Computed values

When monoclinic AgCdInSe₃ in Cm, #8 is calculated with r²SCAN with spin–orbit coupling (remark: The undoped crystal's own electrons and holes change the coefficient by 10 μV/K or more up to 10¹⁸ per cm³ at 300 K, up to 10¹⁹ at 600 K and up to 10²⁰ at 900 K, and the second set's often at heavier doping and lower temperature too. Those values, of which some even have their sign reversed, hang on the gap, and on giving electrons and holes the same relaxation time. r2SCAN usually makes a gap too narrow. HSE06 gives these bands a gap of 0.71 eV), the undoped electrical conductivity normalised by relaxation time τ (third principal axis, 300 K) is 0.030 ×10¹⁸ per Ω m s, the undoped electrical conductivity normalised by relaxation time τ (third principal axis, 600 K) is 0.45 ×10¹⁸ per Ω m s and the undoped electrical conductivity normalised by relaxation time τ (third principal axis, 900 K) is 1.3 ×10¹⁸ per Ω m s.
We ran r²SCAN on monoclinic potassium lutetium double phosphate (K₃Lu(PO₄)₂) in P2₁/m, #11 and found that its wavenumber of the highest-lying longitudinal polar phonon is 1159 1/cm.